CuHgSeI in Pna21 was studied in r2SCAN+rVV10, where its mass per unit volume equals 7.07 g/cm^3, its energy relative to competing phases equals 14 meV/atom and its energy of cohesion equals 2.50 eV atom⁻¹.
Within r2SCAN+rVV10, Bi2O2ICl in P4mm, no. 99 is found to have a mass per unit volume of 7.86 g/cm^3, an energy relative to competing phases of 12 meV/atom and an energy of cohesion of 3.55 eV atom⁻¹.
B2O3 in C2, no. 5 was studied in r2SCAN+rVV10, where its mass per unit volume equals 2.48 g/cm^3, its energy relative to competing phases equals 30 meV/atom and its energy of cohesion equals 6.78 eV atom⁻¹. Experimentally, B2O3 (amorphous) has a density of 1.8 g/cm³. Experimentally, B2O3 (phase not stated) has a cohesive energy of 3145.7 kJ/mol (298 K, enthalpy of atomisation at 298.15 K).
PCl3 in Pnma, no. 62 was studied in r2SCAN+D4, where its mass per unit volume equals 2.00 g/cm^3 and its energy relative to competing phases equals 6 meV/atom.
Within GGA-PBEsol, La2InGe2 in P4/mbm, no. 127 is found to have a mass per unit volume of 7.05 g/cm^3 and a D(E_F) of 0.54 per eV per atom.
Within GGA-PBE, EuAsCl in Pnma, no. 62 is found to have a mass per unit volume of 5.60 g/cm^3, an energy relative to competing phases of 65 meV/atom and an energy of cohesion of 3.68 eV atom⁻¹.
β-SbO2 in C2/c was studied in r2SCAN meta-GGA, where its mass per unit volume equals 6.61 g/cm^3 and its energy of cohesion equals 4.24 eV atom⁻¹. When SbO2 (orthorhombic, Pna21) is measured, the density is 6.64 g/cm³ (298 K). When SbO2 (phase not stated) is measured, the cohesive energy is 4.1853 eV per atom (0 K).
Within GGA-PBE, NaHfMnH6 in F-43m is found to have a mass per unit volume of 6.30 g/cm^3 and an energy of cohesion of 3.06 eV atom⁻¹.
Within GGA-PBE, TaPtSi in Pnma, no. 62 is found to have a mass per unit volume of 14.56 g/cm^3, an energy relative to competing phases of -41 meV/atom, an energy of cohesion of 6.79 eV atom⁻¹ and a D(E_F) of 0.52 per eV per atom.
NaSrSb in P4/nmm, no. 129 was studied in r2SCAN meta-GGA, where its mass per unit volume equals 3.98 g/cm^3, its energy relative to competing phases equals 25 meV/atom and its energy of cohesion equals 2.81 eV atom⁻¹.
CuAuI2 in C2/m, no. 12 was studied in r2SCAN+rVV10, where its mass per unit volume equals 7.36 g/cm^3, its energy relative to competing phases equals 42 meV/atom and its energy of cohesion equals 2.81 eV atom⁻¹.
Mn4Pd in I4/mmm, no. 139 was studied in r2SCAN meta-GGA, where its mass per unit volume equals 7.31 g/cm^3, its energy relative to competing phases equals 7 meV/atom, its energy of cohesion equals 3.61 eV atom⁻¹ and its D(E_F) equals 0.49 per eV per atom.